C<sub>19</sub>H<sub>12</sub>CoN<sub>4</sub>O<sub>4</sub> (space group Cc) | r2SCAN+rVV10 | band gap pressure coefficient: 2.6 meV/GPa | calculated dE_g/d ln V: -0.04 eV | calculated change in the smallest direct energy gap per unit volumetric strain: -0.03 eV | d ln M/d ln V: 0.04 | bulk modulus B: 15.3 GPa
Cs<sub>3</sub>BiU<sub>2</sub>S<sub>9</sub> (space group P-3m1) | r2SCAN+rVV10 | U 5f orbital occupancy per atom: 2.8 | uranium 5f band centre (filled states only, valence band top at zero): -1.52 eV | S 3p orbital occupancy per atom: 4.5 | sulfur 3p band centre (filled states only, valence band top at zero): -1.91 eV
C<sub>9</sub>H<sub>6</sub>O<sub>7</sub>Sr (space group P-1) | r2SCAN+rVV10 | m<sub>h</sub>* (24° from b): 2.6 mₑ | effective mass of holes in a direction inclined at 2° to [1−1−1]: 5.8 mₑ | hole effective mass m<sub>h</sub>* at 31° from [100]: 25 mₑ
Ca<sub>2</sub>Pt<sub>2</sub>In (space group C2/c) | r2SCAN | product of resistivity and electron mean free path along the least favourable axis: 38.8 ×10⁻¹⁶ Ω m²